First-principles data

r2SCAN run on O vacancy in Ti3AlC(001)/a-HfO2/Ti3AlC(001), site in the amorphous HfO2 film with 3 Hf bonds, 6.1 Å from the electrode's outermost plane at interface 1, 7.2×10¹³ cm⁻² (remark: one site in one model; the oxide holds a little charge at the Fermi level) finished: defect charge q for the Fermi level at that of the electrode = 0.00 e
LAK run on F on O's site in a stack of monoclinic HfO2(010) between TiN(001) electrodes with 3.7 more O per nm², 10.0 Å from the electrode's outer plane at interface 1, in the monoclinic HfO2, at a site bonded to 3 Hf, 9.4×10¹³ per cm² (remark: one site in one model) finished: defect charge q for the Fermi level at that of the electrode = 1 e, defect-induced gain in Bader electrons of the electrode = 0.59, net Bader charge of the F atom = -0.82 e
HSE06 run on an O vacancy in a stack of amorphous HfO2 between W(110) electrodes, 9.6 Å from the electrode's outer plane at interface 1, in the amorphous HfO2, at a site bonded to 2 Hf, 8.8×10¹³ per cm² (remark: one site in one model; only metastable here) finished: defect charge q for the Fermi level at that of the electrode = 0.00 e, defect-induced gain in Bader electrons of the electrode = 0.01, shortest Hf–Hf interatomic distance across the vacancy = 3.30 Å
HSE06 run on V_O defect in the Mo(110)–m-HfO2(010)–Mo(110) sandwich, interface #2, 4.5 Å from the electrode's outermost atomic layer, in the monoclinic phase of HfO2, CN = 3 (Hf), 9.4×10¹³/cm² (remark: one site in one model; another charge is nearly as low) finished: defect charge q for the Fermi level at that of the electrode = 2 e, defect-induced gain in Bader electrons of the electrode = 0.57, shortest Hf–Hf interatomic distance across the vacancy = 3.62 Å
HSE06 run on interstitial H in a stack of monoclinic ZrO2(010) between TiN(001) electrodes with 5.5 more O per nm², 10.9 Å from the electrode's outer plane at interface 1, in the monoclinic ZrO2, 9.2×10¹³ per cm² (remark: one site in one model) finished: defect charge q for the Fermi level at that of the electrode = 1 e, defect-induced gain in Bader electrons of the electrode = 0.39, minimum bond length at the H atom (H–O bond) = 0.970 Å, net Bader charge of the H atom = 0.60 e
LAK run on F_O point defect in a-HfO2 sandwiched by Pt(111) contacts, site in the amorphous HfO2 film with 4 Hf bonds, 9.0 Å from the electrode's outermost plane at interface 1, 9.9×10¹³ cm⁻² (remark: one site in one model; the charge is unsure; run without spin) finished: defect charge q for the Fermi level at that of the electrode = 1 e